Computed values

NbOBr<sub>2</sub> in C2
functional: rev-vdW-DF2
ΔE<sub>f</sub>: -1.84 eV per atom

Al<sub>2</sub>CoPd<sub>6</sub> in Fmmm
functional: r2SCAN meta-GGA
ΔE<sub>f</sub>: -0.53 eV per atom

OsRuLaSi<sub>2</sub> in I-4m2
functional: TPSS
remark: doubtful: it includes the strain energy of another functional's geometry
ΔE<sub>f</sub>: -0.77 eV per atom

KSbBr<sub>4</sub> in C2/m
functional: HSE06+D3(BJ)
ΔE<sub>f</sub>: -1.23 eV per atom